Compound	Space group	Case	Functional	Result
Hf2TaAlC3	R3m	neutral Hf vacancy (site 2 of 2), 28-atom cell	MS-PBEl	density of states within about 0.4 eV of the Fermi level 0.404 states/eV per atom
monoclinic bismuth vanadate (BiVO4)	C2	-	CAM-B3LYP	calculated widest gap near the Fermi level 7.261 eV; calculated gap between filled and empty levels 7.261 eV